formula	space group	system	functional	remark	result
ordered Sn0.375Ge0.25Si0.375	Pmm2	neutral antisite germanium on the tin sublattice (site 2 of 3), 32-atom host supercell	HSE06	-	calculated gap between filled and empty levels 0.078 eV
Ba2LaRuO6	R-3	titanium incorporated on the lanthanum sublattice, 1 out of 4	AM05	not the ground state	calculated gap between filled and empty levels 0.000 eV
NaHf2VF11	C2/m	Cl substituting for F (site 1 of 5), 1 in 22	HSE06	-	calculated gap between filled and empty levels 3.721 eV; net spin moment of the cell 6 μB; largest spin moment on one atom 2.456 μB
Pd5SnSe2	-	neutral vacancy on the selenium sublattice in a sheet, 32-atom host supercell	HSE06	-	calculated gap between filled and empty levels 0.000 eV
In6NP5	Pmm2	neutral native nitrogen interstitial, 24-atom host supercell	PBEsol	doubtful: the moment doesn't fit the electron count, so bands are partly filled on this k-mesh	calculated gap between filled and empty levels 0.000 eV
ordered W0.25Mo0.75STe	Cm	neutral vacancy on the tellurium sublattice (site 1 of 4), 24-atom host supercell	r²SCAN0	doubtful: the run may have ended in a false, metastable or unconverged electronic or spin state	calculated gap between filled and empty levels 0.000 eV; net spin moment of the cell 0.500 μB; largest spin moment on one atom 0.657 μB
In5Al2PAs6	Imm2	neutral native arsenic interstitial, 28-atom host supercell	HSE06	-	calculated gap between filled and empty levels 0.000 eV
6H-perovskite Ba3CaRu2O9	-	tellurium incorporated on the ruthenium sublattice, 1 out of 4	Hartree-Fock	not the ground state	calculated gap between filled and empty levels 9.827 eV